BaCu3P3 in Pm-3n / r2SCAN / Cu–P nearest-neighbor distance: 2.27 Å / Ba–Cu nearest-neighbor distance: 3.59 Å
RbPuVCl6 in P-31c / r²SCAN+U / largest sphere-integrated spin magnetisation: 4.72 μB
MgCoGeO4 in Imma / r²SCAN+U / electron effective mass for density of states calculations: 0.37 mₑ / effective density of states in the conduction band at 300 K: 5.7e+18 cm^-3 / energy difference from the first conduction band to the next with the same spin: 0.98 eV / mh*: 2.4 mₑ / hole density-of-states effective mass: 3.2 mₑ / valence-band effective DOS at 300 K: 1.4e+20 cm^-3
KHg(HF2)F4 in P-1 / r2SCAN / volume per atom: 14 Å3/atom
Li2PaPd5 in I4/mmm / r2SCAN / ε2^inter(0.5 eV): 23 / ε2^inter(0.75 eV): 17 / ε2^inter(1 eV): 22 / ε2^inter(1.25 eV): 27 / ε2^inter(1.5 eV): 25 / ε2^inter(2 eV): 21
Ca2Au2Bi in P4/mbm / r²SCAN+rVV10 / position of the reflectivity dip: 470 nm / reflectance R(λ_dip): 46 %
Ra4Ni3CoS8 in Amm2 / r2SCAN / magnitude of the Ni spin magnetic moment with spin-orbit coupling: 1.26 μB / magnitude of the Co spin magnetic moment with spin-orbit coupling: 2.26 μB
AgZn2WO6 in P1 / r2SCAN / electric field gradient Vzz at Ag: -3.07 ×10²¹ V/m² / EFG asymmetry (Ag): 0.25 / electric field gradient Vzz at W: -38.8 ×10²¹ V/m² / EFG asymmetry (W): 0.03
BaSrSn3 in Cmcm / r2SCAN / ΔHf: -0.7 eV per atom
MgNb4O10 in P1 / r2SCAN / C45: -1.9 GPa / C46: 6.6 GPa / C56: 10.3 GPa
Rb2TiSi3O9 in P6_3/m / HSE06 / theoretical electronic band gap: 5.1 eV
AgCuP2S6 in C2/c / r2SCAN / volume per atom: 21 Å3/atom
CaRu2B6 in Immm / r2SCAN / ε2^inter(0.5 eV): 46 / ε2^inter(0.75 eV): 44 / ε2^inter(1 eV): 41 / ε2^inter(1.25 eV): 29 / ε2^inter(1.5 eV): 22 / ε2^inter(2 eV): 19
YRhSb2 in P4/nmm / r2SCAN / unscreened free-electron (Drude) plasma energy: 4.40 eV / minimum unscreened ħω_p over polarizations: 2.99 eV / energy of the lowest plasmon mode: 15.98 eV / localized surface plasmon resonance quality factor −ε1/ε2 at 633 nm: 0.60 / opaque-surface solar absorptance α_sol: 37 % / VLT (10 nm film): 36 %
Cs4CaPb3F12 in Im-3m / r2SCAN / electron effective mass: 0.59 mₑ
VCoNiRh in Pmmm / r2SCAN / V 3d projected DOS at the Fermi level (states/eV per V atom): 0.62 / Co 3d projected DOS at the Fermi level (states/eV per Co atom): 0.54 / Ni 3d projected DOS at the Fermi level (states/eV per Ni atom): 0.25 / Rh 4d projected DOS at the Fermi level (states/eV per Rh atom): 0.25
GeV3O9 in Cc / HSE06 / theoretical Eg (direct): 1.98 eV
CaY2Se4 in P2/m / r²SCAN+rVV10 / C46: 6.6 GPa
L12 TaCo3 in Pm-3m / r2SCAN / G: 90.6 GPa / Young's modulus of elasticity: 243 GPa / transverse contraction ratio: 0.34 / density: 12.5 g/cm3 / modulus of hydrostatic compression: 251 GPa / A^U: 4.3 [measured: density 12.25 g/cm³ (α, Cu3Au type, X-ray density, metastable phase, X-ray diffraction)]
V4GeC2As in P-6m2 / r2SCAN / V 3d projected DOS at the Fermi level (states/eV per V atom): 1.18 / Ge 4s projected DOS at the Fermi level (states/eV per Ge atom): 0.040 / Ge 4p projected DOS at the Fermi level (states/eV per Ge atom): 0.26 / C 2p projected DOS at the Fermi level (states/eV per C atom): 0.081 / As 4s projected DOS at the Fermi level (states/eV per As atom): 0.025 / As 4p projected DOS at the Fermi level (states/eV per As atom): 0.18
CsHg2MnCl8 in P-1 / HSE06 / magnitude of the largest Mn magnetic moment within atomic spheres: 3.72 μB
LaNiGaN in P4/nmm / r2SCAN / CIELAB lightness L*: 64 / CIELAB red-green coordinate a*: 2 / b* value: -2 / C* (CIELAB color): 3
Sr2Pd6SnB in R-3m / r2SCAN / G: 34.5 GPa / Young's modulus of elasticity: 92.5 GPa / transverse contraction ratio: 0.34 / density: 8.01 g/cm3 / modulus of hydrostatic compression: 96.6 GPa / A^U: 0.31
Sr4MnTi3O12 in Im-3m / r²SCAN+U shifted to the HSE06 gap / direct absorption edge (α = 10 μm⁻¹): 3.92 eV / absorption coefficient at 589 nm from direct transitions: 0.00 per μm / limiting efficiency of a 0.5-micrometre-thick solar cell based on the direct absorption spectrum: 1.1 %